First-principles data

With r2SCAN+rVV10, we obtain for a free-standing 4-cation-layer (0001) slab of hexagonal P-3m1 La2O3 (indexed on a 3.9 × 3.9 × 6.1 Å cell, 2×2 supercell, 1 O per face each replaced by 2 F, per 53 Å² cell) (remark: not checked against measurements; it may have no barrier to the lower form; only metastable; the k-mesh can miss a band edge) an ionization energy of the surface with the higher vacuum level of 5.74 eV, an ionisation potential referenced to the lower of the two faces' vacuum levels of 5.67 eV, an electron affinity of the surface with the higher vacuum level of 1.65 eV, a χ (surface with lower E_vac) of 1.58 eV and a calculated E_gap (counting any surface states) of 4.09 eV.